Computed values

PET-MAD-S 1.6+D3(BJ) (machine-learned potential) run on monoclinic Ag2S4SbSc (P2/m, No. 10) finished: arithmetic mean of the Voigt and Reuss shear moduli = 20.14 GPa, modulus of elasticity (Hill average) = 55.28 GPa, Voigt-Reuss-Hill Poisson ratio ν_VRH = 0.373, polycrystalline longitudinal sound velocity = 4.325 km s⁻¹, polycrystalline transverse sound velocity = 1.949 km s⁻¹, θ_D from the mean sound velocity = 241.1 K
MACE-MPA-0 (machine-learned potential) run on tetragonal CuTlO2 (copper thallium oxide) (P-4m2, No. 115) finished: arithmetic mean of the Voigt and Reuss shear moduli = 18.50 GPa, modulus of elasticity (Hill average) = 51.77 GPa, elastic stiffness coefficient c11 = 146.6 GPa, elastic stiffness coefficient c12 = 88.49 GPa, elastic stiffness coefficient c13 = 81.37 GPa, elastic stiffness coefficient c33 = 75.45 GPa
MACE-MPA-0 (machine-learned potential) run on In2Ga2PAsSb2 (Amm2) finished: arithmetic mean of the Voigt and Reuss shear moduli = 22.72 GPa, modulus of elasticity (Hill average) = 59.18 GPa, Voigt-Reuss-Hill Poisson ratio ν_VRH = 0.303, empirically predicted hardness H_V = 3.430 GPa, polycrystalline longitudinal sound velocity = 3.943 km s⁻¹, polycrystalline transverse sound velocity = 2.097 km s⁻¹
r2SCAN run on Cs2PdO2 (Immm) finished: arithmetic mean of the Voigt and Reuss shear moduli = 24.27 GPa, modulus of elasticity (Hill average) = 63.80 GPa, Voigt-Reuss-Hill Poisson ratio ν_VRH = 0.315, polycrystalline longitudinal sound velocity = 3.697 km s⁻¹, polycrystalline transverse sound velocity = 1.923 km s⁻¹
PET-OMat-S (machine-learned potential) run on monoclinic Sr3CuRuO6 (strontium copper ruthenium oxide) (C2/c, No. 15) finished: arithmetic mean of the Voigt and Reuss shear moduli = 46.17 GPa, modulus of elasticity (Hill average) = 119.7 GPa, Voigt-Reuss-Hill Poisson ratio ν_VRH = 0.296, polycrystalline longitudinal sound velocity = 5.335 km s⁻¹, polycrystalline transverse sound velocity = 2.870 km s⁻¹, θ_D from the mean sound velocity = 394.9 K
MACE-MPA-0 (machine-learned potential) run on tetragonal La2MnO4 (lanthanum manganese oxide) (I4/mmm, No. 139) finished: arithmetic mean of the Voigt and Reuss shear moduli = 26.29 GPa, modulus of elasticity (Hill average) = 73.11 GPa, maximum zone-centre vibrational frequency of the computational cell = 572.6 cm-1, Voigt-Reuss-Hill Poisson ratio ν_VRH = 0.391
EAM (force field) run on CoPt2Pd5 (I4/mmm) finished: arithmetic mean of the Voigt and Reuss shear moduli = 65.09 GPa, modulus of elasticity (Hill average) = 178.8 GPa, elastic stiffness coefficient c11 = 291.4 GPa, elastic stiffness coefficient c12 = 213.3 GPa, elastic stiffness coefficient c13 = 207.8 GPa, elastic stiffness coefficient c33 = 285.2 GPa
PET-OMAD-S (machine-learned potential) run on orthorhombic Ti4PbN2 (titanium lead nitride) (Cmcm, No. 63) finished: arithmetic mean of the Voigt and Reuss shear moduli = 83.30 GPa, modulus of elasticity (Hill average) = 214.6 GPa, Voigt-Reuss-Hill Poisson ratio ν_VRH = 0.288, polycrystalline longitudinal sound velocity = 6.059 km s⁻¹, polycrystalline transverse sound velocity = 3.306 km s⁻¹, θ_D from the mean sound velocity = 463.6 K
rev-vdW-DF2 run on trigonal ZrSn2Se6 (zirconium tin selenide) (P-3m1, No. 164) finished: arithmetic mean of the Voigt and Reuss shear moduli = 19.55 GPa, modulus of elasticity (Hill average) = 48.87 GPa, elastic stiffness coefficient c11 = 103.1 GPa, elastic stiffness coefficient c12 = 25.88 GPa, elastic stiffness coefficient c13 = 13.36 GPa
PET-OMat-S (machine-learned potential) run on tetragonal intermetallic Zr8Au2GaPd (P422, No. 89) finished: arithmetic mean of the Voigt and Reuss shear moduli = 21.51 GPa, modulus of elasticity (Hill average) = 60.69 GPa, elastic stiffness coefficient c11 = 154.1 GPa, elastic stiffness coefficient c12 = 101.6 GPa, elastic stiffness coefficient c13 = 84.46 GPa, elastic stiffness coefficient c33 = 171.1 GPa
PET-OMat-S (machine-learned potential) run on Cu3Rh2PtNi2 (Cm) finished: arithmetic mean of the Voigt and Reuss shear moduli = 76.59 GPa, modulus of elasticity (Hill average) = 202.1 GPa, Voigt-Reuss-Hill Poisson ratio ν_VRH = 0.319, polycrystalline longitudinal sound velocity = 4.997 km s⁻¹, polycrystalline transverse sound velocity = 2.576 km s⁻¹, θ_D from the mean sound velocity = 367.6 K
MEAM (force field) run on CrCo2 (Cmcm) finished: arithmetic mean of the Voigt and Reuss shear moduli = 50.85 GPa, modulus of elasticity (Hill average) = 140.4 GPa, Voigt-Reuss-Hill Poisson ratio ν_VRH = 0.381, polycrystalline longitudinal sound velocity = 5.600 km s⁻¹, polycrystalline transverse sound velocity = 2.457 km s⁻¹, θ_D from the mean sound velocity = 369.5 K
r2SCAN run on rhombohedral LiUO3 (lithium uranium oxide) (R-3c, No. 167) finished: arithmetic mean of the Voigt and Reuss shear moduli = 60.19 GPa, modulus of elasticity (Hill average) = 156.6 GPa, elastic stiffness coefficient c11 = 210.4 GPa, elastic stiffness coefficient c12 = 91.84 GPa, elastic stiffness coefficient c13 = 97.77 GPa, elastic stiffness coefficient c33 = 185.0 GPa
MACE-MPA-0 (machine-learned potential) run on rhombohedral InPS2 (R-3m, No. 166) finished: arithmetic mean of the Voigt and Reuss shear moduli = 21.65 GPa, modulus of elasticity (Hill average) = 58.04 GPa, elastic stiffness coefficient c11 = 71.55 GPa, elastic stiffness coefficient c12 = 39.98 GPa, elastic stiffness coefficient c13 = 33.76 GPa, elastic stiffness coefficient c33 = 248.2 GPa
PET-OMat-S (machine-learned potential) run on orthorhombic intermetallic TiNbCo5Pt (Pmm2, No. 25) finished: arithmetic mean of the Voigt and Reuss shear moduli = 112.8 GPa, modulus of elasticity (Hill average) = 282.9 GPa, Voigt-Reuss-Hill Poisson ratio ν_VRH = 0.254, polycrystalline longitudinal sound velocity = 5.704 km s⁻¹, polycrystalline transverse sound velocity = 3.276 km s⁻¹, θ_D from the mean sound velocity = 467.4 K
r2SCAN run on trigonal silver gallium disulfide (P3m1, No. 156), same cell size and shape as AgAlS2 finished: arithmetic mean of the Voigt and Reuss shear moduli = 26.39 GPa, modulus of elasticity (Hill average) = 72.29 GPa, elastic stiffness coefficient c11 = 136.1 GPa, elastic stiffness coefficient c12 = 66.72 GPa, elastic stiffness coefficient c13 = 57.88 GPa; vs measured: unstrained AgGaS2 (I-42d): shear modulus = 19 GPa, Young's modulus = 52 GPa
PET-MAD-S 1.6 (machine-learned potential) run on trigonal Sr3Mg2Ag2As4 (strontium magnesium silver arsenide) (P-3m1, No. 164) finished: arithmetic mean of the Voigt and Reuss shear moduli = 35.31 GPa, modulus of elasticity (Hill average) = 85.98 GPa, elastic stiffness coefficient c11 = 112.0 GPa, elastic stiffness coefficient c12 = 33.21 GPa, elastic stiffness coefficient c13 = 25.33 GPa, elastic stiffness coefficient c33 = 75.31 GPa
Stillinger-Weber (force field) run on trigonal Hg8Se3Te5 (P3m1, No. 156) finished: arithmetic mean of the Voigt and Reuss shear moduli = 15.67 GPa, modulus of elasticity (Hill average) = 42.16 GPa, elastic stiffness coefficient c11 = 67.60 GPa, elastic stiffness coefficient c12 = 36.19 GPa, elastic stiffness coefficient c13 = 32.60 GPa, elastic stiffness coefficient c33 = 70.77 GPa
r2SCAN run on monoclinic Ag2In2S3Te (C2, No. 5) finished: arithmetic mean of the Voigt and Reuss shear moduli = 14.67 GPa, modulus of elasticity (Hill average) = 40.26 GPa, Voigt-Reuss-Hill Poisson ratio ν_VRH = 0.372, polycrystalline longitudinal sound velocity = 3.719 km s⁻¹, polycrystalline transverse sound velocity = 1.678 km s⁻¹
PET-MAD-S 1.6 (machine-learned potential) run on monoclinic Cd3S2Se4Zn3 (Pm, No. 6) finished: arithmetic mean of the Voigt and Reuss shear moduli = 21.20 GPa, modulus of elasticity (Hill average) = 56.55 GPa, Voigt-Reuss-Hill Poisson ratio ν_VRH = 0.334, polycrystalline longitudinal sound velocity = 4.059 km s⁻¹, polycrystalline transverse sound velocity = 2.028 km s⁻¹, θ_D from the mean sound velocity = 233.2 K
HSE12 run on cubic intermetallic ZnRh7 (Fm-3m, No. 225) finished: arithmetic mean of the Voigt and Reuss shear moduli = 141.7 GPa, modulus of elasticity (Hill average) = 362.0 GPa, elastic stiffness coefficient c11 = 411.6 GPa, elastic stiffness coefficient c12 = 201.0 GPa, elastic stiffness coefficient c44 = 172.8 GPa, Voigt-Reuss-Hill Poisson ratio ν_VRH = 0.278
PET-OMat-S (machine-learned potential) run on monoclinic As3Lu6P2Sb (Cm, No. 8) finished: arithmetic mean of the Voigt and Reuss shear moduli = 51.08 GPa, modulus of elasticity (Hill average) = 126.2 GPa, Voigt-Reuss-Hill Poisson ratio ν_VRH = 0.236, polycrystalline longitudinal sound velocity = 4.131 km s⁻¹, polycrystalline transverse sound velocity = 2.429 km s⁻¹, θ_D from the mean sound velocity = 280.6 K
PET-OMat-S (machine-learned potential) run on tetragonal MgCoGe (magnesium cobalt germanide) (P4/nmm, No. 129) finished: arithmetic mean of the Voigt and Reuss shear moduli = 44.70 GPa, modulus of elasticity (Hill average) = 114.9 GPa, elastic stiffness coefficient c11 = 157.1 GPa, elastic stiffness coefficient c12 = 53.21 GPa, elastic stiffness coefficient c13 = 58.70 GPa, elastic stiffness coefficient c33 = 146.9 GPa
SevenNet-0 (machine-learned potential) run on rhombohedral BaCaBiBr (barium calcium bismuth bromide) (R-3m, No. 166) finished: arithmetic mean of the Voigt and Reuss shear moduli = 7.94 GPa, modulus of elasticity (Hill average) = 21.69 GPa, elastic stiffness coefficient c11 = 32.79 GPa, elastic stiffness coefficient c12 = 22.18 GPa, elastic stiffness coefficient c13 = 23.57 GPa, elastic stiffness coefficient c33 = 39.37 GPa